First-principles data

HSE12s+SOC predicts that PtPd$_2$Au (#123) has an average DOS within approximately ±0.2 eV of the Fermi level of 0.890 states/eV per atom and a mean Fermi velocity ⟨v$_F$⟩ of 3.723 10⁵ m/s.